Computed values

CdSe in P63mc | r2SCAN + SOC (remark: The undoped crystal's own electrons and holes change the coefficient by 10 μV/K or more up to 10¹⁸ per cm³ at 900 K, and the second set's often at heavier doping and lower temperature too. Those values hang on the gap, and on giving electrons and holes the same relaxation time. r2SCAN usually makes a gap too narrow. HSE06 gives these bands a gap of 1.43 eV) | number density of carriers of each sign without doping at 600 K: 1e+15 cm^-3 | number density of carriers of each sign without doping at 900 K: 5e+16 cm^-3
Hg3MgSe4 in P-43m | r2SCAN + SOC (remark: The undoped crystal's own electrons and holes change the coefficient by 10 μV/K or more up to 10¹⁸ per cm³ at 300 K, up to 10¹⁹ at 600 K and up to 10²⁰ at 900 K, and the second set's often at heavier doping and lower temperature too. Those values, of which some even have their sign reversed, hang on the gap, and on giving electrons and holes the same relaxation time. r2SCAN usually makes a gap too narrow. HSE06 gives these bands a gap of 0.65 eV) | number density of carriers of each sign without doping at 300 K: 3e+16 cm^-3 | number density of carriers of each sign without doping at 600 K: 8.6e+17 cm^-3 | number density of carriers of each sign without doping at 900 K: 3.7e+18 cm^-3